Al(N(CH3)2)3 adsorbed on Al/Ni-terminated NiAl(110) precovered with 21.9 Ni per nm², 1.64 nm² cell | rev-vdW-DF2 (remark: the program warned about an electronic state) | shortest Al-Ni distance (adsorbate Al, surface Ni) 2.59 Å | shortest N-Ni distance (adsorbate N, surface Ni) 1.97 Å | largest Al-N bond length inside the adsorbate 2.00 Å | carbon–nitrogen bond length in the adsorbate 1.48 Å